Computed values

HfO2 (hafnium dioxide) (Pca21, no. 29), complex of Sr incorporated on the Hf sublattice and Sr incorporated on the Hf sublattice, charge -1, spin 1/2, about C1 symmetry, nucleus: Sr with 8 O at 2.33 to 2.96 Å, part of the defect, 2.33 Å from the atom with the most spin; DD-PBE0 on HSE06 geometries (remark: the electron may be partly the host's own; the isotropic part lacks core polarization); isotropic ⁸⁷Sr hyperfine coupling a -18.9 MHz; axial ⁸⁷Sr hyperfine coupling b (A∥ = a + 2b) -6.98 MHz